r²SCAN predicts that Ni substituting for Ru at the Σ5 (310)[001] symmetric tilt grain boundary in RuAl with the CsCl structure (area per solute atom of 0.84 nm²) (remark: not checked against measurements) has an E_seg at the most stable segregation site, relative to a substitutional site in bulk RuAl (negative if bound) of 0.22 eV.